Formula & System & Functional & Remark & Nearest-neighbor distance from the molecule's H to surface Ni [Å] & Total Bader charge of the adsorbed molecule [e] \\
\hline
bare NiAl(110) & bis(ethylcyclopentadienyl)ruthenium adsorbed, 0.92 nm² cell & r²SCAN+rVV10 & crowded by its periodic images & 2.37 & -0.06 \\